Calculated properties

Calculations on ruthenium monosilicide (RuSi) (No. 129) with PBEsol+DMFT yield a largest lasting moment of a d shell in the paramagnet of 0.090 μB, a largest instantaneous moment of a d shell of 1.442 μB and a mass enhancement of the quasiparticles of 1.140.

With PBEsol+DMFT, we obtain for SmMnGa (No. 129) a largest lasting moment of a d shell in the paramagnet of 3.024 μB and a largest instantaneous moment of a d shell of 3.319 μB.

With PBEsol+DMFT, we obtain for Ba2Nb3O8 (C2/m) (on the lattice of Ba2Ir3O8) a largest lasting moment of a d shell in the paramagnet of 0.457 μB, a largest instantaneous moment of a d shell of 1.484 μB and a mass enhancement of the quasiparticles of 1.520.

With PBEsol+DMFT, we obtain for TiMoTaO₆ (No. 163) (+3% uniaxial deformation along [112̄0], cell otherwise fixed) a largest lasting moment of a d shell in the paramagnet of 2.787 μB and a largest instantaneous moment of a d shell of 2.957 μB.

With PBEsol+DMFT, we obtain for Ti2AlN (P63/mmc) (+1.6% uniaxial strain along [0001]) a largest lasting moment of a d shell in the paramagnet of 0.093 μB, a largest instantaneous moment of a d shell of 1.553 μB and a mass enhancement of the quasiparticles of 1.167.

With PBEsol+DMFT, we obtain for antiperovskite Ti₃AlN (+1.2% strain applied along the [001] axis) a largest lasting moment of a d shell in the paramagnet of 0.220 μB, a largest instantaneous moment of a d shell of 1.613 μB and a mass enhancement of the quasiparticles of 1.259.

Calculations on FeRhPtNi (No. 47) with PBEsol+DMFT yield a largest lasting moment of a d shell in the paramagnet of 2.644 μB and a largest instantaneous moment of a d shell of 2.864 μB.

Calculations on V₂CrS₄Se₂ (No. 156) (ε_biax = +0.75% in the (0001) plane) with PBEsol+DMFT yield a largest lasting moment of a d shell in the paramagnet of 0.491 μB, a largest instantaneous moment of a d shell of 2.038 μB and a mass enhancement of the quasiparticles of 1.502.

Calculations on Pd₂FeCo (No. 44) with PBEsol+DMFT yield a largest lasting moment of a d shell in the paramagnet of 2.746 μB and a largest instantaneous moment of a d shell of 2.903 μB.

With PBEsol+DMFT, we obtain for Co₂Pd₂GeSi (No. 99) a largest lasting moment of a d shell in the paramagnet of 0.675 μB, a largest instantaneous moment of a d shell of 1.502 μB and a mass enhancement of the quasiparticles of 2.030.

With PBEsol+DMFT, we obtain for CrCu5 (Cmmm) (on the lattice of CrNi5) a largest lasting moment of a d shell in the paramagnet of 3.661 μB and a largest instantaneous moment of a d shell of 3.848 μB.

With PBEsol+DMFT, we obtain for Cr₂MoTe₆ (No. 12) a largest lasting moment of a d shell in the paramagnet of 2.934 μB and a largest instantaneous moment of a d shell of 3.258 μB.

Calculations on VMn₂Si (No. 123) ((001) biaxial strain, ε∥ = +3%, ε⊥ = 0) with PBEsol+DMFT yield a largest lasting moment of a d shell in the paramagnet of 0.485 μB, a largest instantaneous moment of a d shell of 1.947 μB and a mass enhancement of the quasiparticles of 1.579.

Calculations on HfFe₄Ag (No. 216) with PBEsol+DMFT yield a largest lasting moment of a d shell in the paramagnet of 1.507 μB, a largest instantaneous moment of a d shell of 2.239 μB and a mass enhancement of the quasiparticles of 3.554.

Calculations on MgV2O4 (Fd-3m) (on the lattice of MgCo2O4) with PBEsol+DMFT yield a largest lasting moment of a d shell in the paramagnet of 1.656 μB, a largest instantaneous moment of a d shell of 2.056 μB and a mass enhancement of the quasiparticles of 6.582.

Calculations on FeMnCo₂Ni₈ (No. 162) with PBEsol+DMFT yield a largest lasting moment of a d shell in the paramagnet of 3.206 μB and a largest instantaneous moment of a d shell of 3.454 μB.

With PBEsol+DMFT, we obtain for Co₅GaC₂ (No. 71) (ε_biax = +0.5% in the (001) plane) a largest lasting moment of a d shell in the paramagnet of 0.473 μB, a largest instantaneous moment of a d shell of 1.519 μB and a mass enhancement of the quasiparticles of 1.556.

Calculations on Nb₈Mo (No. 139) with PBEsol+DMFT yield a largest lasting moment of a d shell in the paramagnet of 0.134 μB, a largest instantaneous moment of a d shell of 1.752 μB and a mass enhancement of the quasiparticles of 1.117.

Calculations on Mn₆C₂O (No. 65) with PBEsol+DMFT yield a largest lasting moment of a d shell in the paramagnet of 3.631 μB and a largest instantaneous moment of a d shell of 3.789 μB.

With PBEsol+DMFT, we obtain for Sc₂Fe₉Ga (No. 123) a largest lasting moment of a d shell in the paramagnet of 1.743 μB and a largest instantaneous moment of a d shell of 2.312 μB.

With PBEsol+DMFT, we obtain for TiAlS₃ (No. 62) a largest lasting moment of a d shell in the paramagnet of 0.861 μB, a largest instantaneous moment of a d shell of 1.531 μB and a mass enhancement of the quasiparticles of 2.509.

Calculations on FePt₅ (No. 12) with PBEsol+DMFT yield a largest lasting moment of a d shell in the paramagnet of 2.843 μB and a largest instantaneous moment of a d shell of 2.991 μB.

Calculations on Pt₂PdCo₃ (No. 156) with PBEsol+DMFT yield a largest lasting moment of a d shell in the paramagnet of 1.656 μB, a largest instantaneous moment of a d shell of 1.908 μB and a mass enhancement of the quasiparticles of 3.522.

Calculations on Pd3Sb2Sn3 (R-3m) with PBEsol+DMFT yield a largest lasting moment of a d shell in the paramagnet of 0.019 μB, a largest instantaneous moment of a d shell of 0.669 μB and a mass enhancement of the quasiparticles of 1.012.